Simulation summary

crystal; symmetry; system; theory; remark; result
Pt6InSi; P4/mmm; -; SevenNet-0 (machine-learned potential); -; lowest optical-branch frequency at the BZ center (negative for an imaginary mode) -117.6 cm-1
BSe; R-3m; -; DD-r2SCANH; -; theoretical band gap 2.85 eV
Ba2LaTaSe6; R-3; -; r2SCAN meta-GGA; -; average volume per atom 30.9 Å3/atom
D019 Fe3Ga; P63/mmc; +0.8% uniaxial strain along [0001]; HSE06 hybrid DFT; doubtful; "strain energy per atom 0.777 meV atom⁻¹; uniaxial stress σ (positive in tension) 2.080 GPa"
ZnHgSe2; Cm; -; Stillinger-Weber (force field); -; Debye temperature Θ_D from the average sound velocity 204.4 K
Cs2Pb2I2Cl3Br; Amm2; [100]–[001] shear strain: +1.8%; r2SCAN meta-GGA; -; "strain energy per atom 0.200 meV atom⁻¹; shear stress 0.090 GPa"
wurtzite gallium nitride; -; [1-100] axis strained uniaxially by +2.4%; r2SCAN meta-GGA; -; average strain perpendicular to the loading direction -0.570 %
Mo3As; Pm-3n; at the lattice parameters of Nb3As; HSE06 hybrid DFT; doubtful; DOS within ~0.2 eV of E_F 0.525 states/eV per atom